First-principles data

B3LYP-D4/C-PCM with no outer waters run on dication [Ga(NH3)2(OH)(H2O)3]²⁺ in water, geometry: octahedral, multiplicity: 1 finished: highest harmonic frequency = 3821 cm^-1
B3LYP-D4/C-PCM with no outer waters run on dication [Hf(HO2)(OH)(H2O)5]²⁺ in water, distorted dodecahedral, singlet, ligand bound by 1 O and 1 OH, protonated at coordinated O; ligand, in any protonation state: peroxide finished: highest harmonic frequency = 3848 cm^-1
B3LYP-D4/C-PCM with no outer waters run on aqueous [Bi(C2H6O7P2)(H2O)6]⁺ ion, dodecahedral, singlet, ligand bound by 2 phosphoryl O, protonated at alcohol O and phosphoryl O ×2; ligand, in any protonation state: 1-hydroxyethane-1,1-diphosphonate finished: highest harmonic frequency = 3831 cm^-1
B3LYP-D4/C-PCM with no outer waters run on aqueous [SiO2(C2H5O2)(OH)]²⁻, tetrahedral, singlet, ligand bound by 1 alcohol O, protonated at alcohol O; ligand, in any protonation state: ethylene glycol finished: highest harmonic frequency = 3820 cm^-1
B3LYP-D4/C-PCM with no outer waters run on aqueous [Ce(C2H4NO2)(OH)(H2O)5]⁺, distorted dodecahedral, doublet, ligand bound by 1 amine N and 1 carboxyl O; ligand, in any protonation state: glycinate finished: highest harmonic frequency = 3845 cm^-1
B3LYP-D4/C-PCM with no outer waters run on water-solvated [Ti(H2O)7]⁴⁺ cation, capped trigonal prismatic, singlet finished: highest harmonic frequency = 3762 cm^-1
B3LYP-D4/C-PCM with no outer waters run on aqueous [In(HCO3)(OH)(H2O)4]⁺ ion, octahedral, singlet, ligand bound by 1 O, protonated at O; ligand, in any protonation state: carbonate finished: highest harmonic frequency = 3808 cm^-1
B3LYP-D4/C-PCM with no outer waters run on neutral complex [Sb(NH2OH)(OH)3] in water, seesaw, singlet, ligand bound by 1 amine N, protonated at O on N; ligand, in any protonation state: hydroxylamine finished: highest harmonic frequency = 3777 cm^-1
B3LYP-D4/C-PCM with no outer waters run on neutral complex [Ru(NH3)(OH)4(H2O)] in water, spin-1 octahedral complex finished: highest harmonic frequency = 3801 cm^-1
B3LYP-D4/C-PCM with no outer waters run on aqueous [VO2(C6H5O2)(OH)]⁻, tetrahedral, singlet, ligand bound by 1 phenolic O, protonated at phenolic O; ligand, in any protonation state: catecholate finished: highest harmonic frequency = 3778 cm^-1
B3LYP-D4/C-PCM with no outer waters run on [CrCl4(H2O)2]⁻ in aqueous solution, geometry: octahedral, multiplicity: 4 finished: highest harmonic frequency = 3801 cm^-1
B3LYP-D4/C-PCM with no outer waters run on [InCl5(H2O)]²⁻(aq), geometry: octahedral, multiplicity: 1 finished: highest harmonic frequency = 3796 cm^-1
B3LYP-D4/C-PCM with no outer waters run on aqueous [VO4]³⁻ ion, tetrahedral shape, 2S + 1 = 1 finished: highest harmonic frequency = 820 cm^-1
B3LYP-D4/C-PCM with no outer waters run on neutral complex [Zn(HPO4)(H2O)5] in water, octahedral, singlet, ligand bound by 1 phosphoryl O, protonated at phosphoryl O; ligand, in any protonation state: phosphate finished: highest harmonic frequency = 3829 cm^-1
B3LYP-D4/C-PCM with no outer waters run on dication [Zn(C2H8N2)(H2O)4]²⁺ in water, octahedral, singlet, ligand bound by 2 amine N; ligand, in any protonation state: ethylenediamine finished: highest harmonic frequency = 3833 cm^-1
B3LYP-D4/C-PCM with no outer waters run on neutral complex [MoF2(OH)(H2O)3] in water, geometry: octahedral, multiplicity: 4 finished: highest harmonic frequency = 3814 cm^-1
B3LYP-D4/C-PCM with no outer waters run on dication [Ru(C2H3N3)(OH)(H2O)4]²⁺ in water, octahedral, doublet, ligand bound by 1 ring N, protonated at ring N; ligand, in any protonation state: 1,2,4-triazole finished: highest harmonic frequency = 3803 cm^-1
B3LYP-D4/C-PCM with no outer waters run on [Co(OH)3(H2O)]⁻ in aqueous solution, distorted tetrahedral, quartet finished: highest harmonic frequency = 3828 cm^-1
B3LYP-D4/C-PCM with no outer waters run on [Ru(C2H3N3)(H2O)5]³⁺ complex in water, octahedral, doublet, ligand bound by 1 ring N, protonated at ring N; ligand, in any protonation state: 1,2,3-triazole finished: highest harmonic frequency = 3782 cm^-1
B3LYP-D4/C-PCM with no outer waters run on aqueous [Zn(NO2)(H2O)4]⁺, distorted octahedral, singlet, ligand bound by 2 O; ligand, in any protonation state: nitrite finished: highest harmonic frequency = 3820 cm^-1
B3LYP-D4/C-PCM with no outer waters run on [Mo(NH2OH)(H2O)5]³⁺ complex in water, octahedral, quartet, ligand bound by 1 O on N, protonated at amine N; ligand, in any protonation state: hydroxylamine finished: highest harmonic frequency = 3793 cm^-1
B3LYP-D4/C-PCM with no outer waters run on neutral complex [Ru(OH)2(H2O)4] in water, dist. oct., spin mult. 1 finished: highest harmonic frequency = 3802 cm^-1
B3LYP-D4/C-PCM with no outer waters run on [MoO3F2(H2O)]²⁻(aq), dist. oct., spin mult. 1 finished: highest harmonic frequency = 3825 cm^-1
B3LYP-D4/C-PCM with no outer waters run on dication [Cr(HO2)(H2O)5]²⁺ in water, octahedral, quartet, ligand bound by 1 O, protonated at O; ligand, in any protonation state: peroxide finished: highest harmonic frequency = 3800 cm^-1
B3LYP-D4/C-PCM with no outer waters run on [Pb(OH)3]⁻ in aqueous solution, distorted trigonal pyramidal, singlet finished: highest harmonic frequency = 3791 cm^-1
B3LYP-D4/C-PCM with no outer waters run on aqueous [CrCl(OH)(H2O)4]⁺ ion, geometry: octahedral, multiplicity: 4 finished: highest harmonic frequency = 3804 cm^-1
B3LYP-D4/C-PCM with no outer waters run on neutral complex [BiF3(H2O)2] in water, distorted square-based pyramidal, singlet spin state finished: highest harmonic frequency = 3825 cm^-1
B3LYP-D4/C-PCM with no outer waters run on aqueous [Co(NH3)4(H2O)2]²⁺, octahedral, quartet finished: highest harmonic frequency = 3835 cm^-1
B3LYP-D4/C-PCM with no outer waters run on neutral complex [CrF5(OH)] in water, geometry: octahedral, multiplicity: 1 finished: highest harmonic frequency = 3522 cm^-1
B3LYP-D4/C-PCM with no outer waters run on C7H7N2⁺ in aqueous solution, singlet, protonated at ring N ×2; ligand, in any protonation state: benzimidazole finished: highest harmonic frequency = 3581 cm^-1
B3LYP-D4/C-PCM with no outer waters run on dication [Zr(NH3)(OH)2(H2O)5]²⁺ in water, dodecahedral, S = 0 finished: highest harmonic frequency = 3826 cm^-1
B3LYP-D4/C-PCM with no outer waters run on dication [CeCl(H2O)7]²⁺ in water, dodecahedral, doublet finished: highest harmonic frequency = 3837 cm^-1